Simulation summary

| compound | case | method | remark | energy of the segregated solute minus that of the solute on a substitutional site in bulk Mo [eV] |
|---|---|---|---|---|
| Al at the Σ13 (431)[-111] symmetric tilt grain boundary in bcc Mo | on a Mo site at a distance of 2.9 Å from the grain boundary plane, 1 solute atom per 1.01 nm² of boundary | r²SCAN | this method missed its lab check | 0.01 |